[HSE06] InCd2Li3S4 [P-3m1]: net magnetic moment μ = 0.00 μB/atom
[r²SCAN+rVV10] Ba3TiS5 [I4/mcm]: net magnetic moment μ = 0.00 μB/atom
[r2SCAN] Cu4La5P4O4Cl2 [I4/mmm]: net magnetic moment μ = 0.00 μB/atom
[r²SCAN+rVV10] SnRhLu [P-62m]: net magnetic moment μ = 0.00 μB/atom
[r2SCAN] K [P63/mmc]: net magnetic moment μ = 0.00 μB/atom
[r2SCAN] Hf4BaS8 [R-3m]: net magnetic moment μ = 0.00 μB/atom
[r2SCAN] Sn2Ca [Cmcm]: net magnetic moment μ = 0.00 μB/atom
[r2SCAN] RuCeBN [P4/nmm]: net magnetic moment μ = 0.20 μB/atom
[HSE06] Li2Ti6O13 [C2/m]: net magnetic moment μ = 0.00 μB/atom
[PBEsol] ReB6 [P-6m2]: net magnetic moment μ = 0.00 μB/atom
[r²SCAN+rVV10] Al6Mg6Ge4S19 [Pm]: net magnetic moment μ = 0.00 μB/atom
[PBEsol] CaMg4Hg [Cmmm]: net magnetic moment μ = 0.00 μB/atom